According to DFT-r2SCAN, AlN (space group Fm-3m) (at 300 K) has a cubic forces at classical thermal displacements percent of harmonic of 10, a four phonon percent of heat carrying phonons scattering of 6 and a tunnelling percent of conductivity of 1.
According to DFT-r2SCAN, DyVO4 (space group I41/amd) (at 600 K) has a cubic forces at classical thermal displacements percent of harmonic of 19, a four phonon percent of heat carrying phonons scattering of 12 and a tunnelling percent of conductivity of 12.
According to r2SCAN+U, Cr3B7O13I boracite (at 600 K) has a cubic forces at classical thermal displacements percent of harmonic of 14, a four phonon percent of heat carrying phonons scattering of 11 and a tunnelling percent of conductivity of 40.
At the r2SCAN+rVV10 level, triclinic NbS2F2 (space group P-1) (at 300 K) shows a cubic forces at classical thermal displacements percent of harmonic of 15, a four phonon percent of heat carrying phonons scattering of 6 and a tunnelling percent of conductivity of 1.
At the r2SCAN+rVV10 level, cubic Tm2MgSe4 (space group Fd-3m) (at 600 K) shows a cubic forces at classical thermal displacements percent of harmonic of 28, a four phonon percent of heat carrying phonons scattering of 18 and a tunnelling percent of conductivity of 8.
At the r2SCAN+U level, tetragonal CuCoCrO4 (space group P4_122) (at 600 K) shows a cubic forces at classical thermal displacements percent of harmonic of 20, a four phonon percent of heat carrying phonons scattering of 16 and a tunnelling percent of conductivity of 22.
According to r2SCAN+U, ZnFeGaO4 (space group Imma) (at 300 K) has a cubic forces at classical thermal displacements percent of harmonic of 15, a four phonon percent of heat carrying phonons scattering of 5 and a tunnelling percent of conductivity of 2.
At the DFT-r2SCAN level, SrTb2S4 (space group Pnma) (at 600 K) shows a cubic forces at classical thermal displacements percent of harmonic of 25, a four phonon percent of heat carrying phonons scattering of 15 and a tunnelling percent of conductivity of 22.
At the DFT-r2SCAN level, rutile RuO2 (at 600 K) shows a cubic forces at classical thermal displacements percent of harmonic of 19, a four phonon percent of heat carrying phonons scattering of 6 and a tunnelling percent of conductivity of 1.
At the r2SCAN+rVV10 level, orthorhombic CsDyCdSe3 (space group Cmcm) (at 600 K) shows a cubic forces at classical thermal displacements percent of harmonic of 30, a four phonon percent of heat carrying phonons scattering of 23 and a tunnelling percent of conductivity of 16.
According to r2SCAN+U, Y2NiCoO6 (space group P21/c) (at 600 K) has a cubic forces at classical thermal displacements percent of harmonic of 21, a four phonon percent of heat carrying phonons scattering of 8 and a tunnelling percent of conductivity of 19.
According to r2SCAN+U, rhombohedral Sr6Ni5O15 (space group R32) (at 300 K) has a cubic forces at classical thermal displacements percent of harmonic of 14, a four phonon percent of heat carrying phonons scattering of 12 and a tunnelling percent of conductivity of 25.